Calculated properties

When a surface Ti atom (bonded to 5 N, and to C of the adsorbate; 0.1 Å below the adsorbate-free surface's top heavy atom) beside intact adsorbed MgCp2 on clean TiN(100) slab (surface concentration Γ = 0.86 nm⁻²) is calculated with r2SCAN ΔSCF on r2SCAN+rVV10 geometries (remark: its lab check passed, but had no case like this; partly dissociated, with a bond stretched by over 18%; its calibration, in a metal, may not carry over), the core-level Ti 2p3/2 binding energy (from the Fermi level, calibrated to one measured line) is 454.85 eV.